Computed values

Calculations on the (230) surface of LiGaGe2N4 (Pc) with DFT-r2SCAN (remark: may be polar) yield a surface energy γ of 2.01 J/m².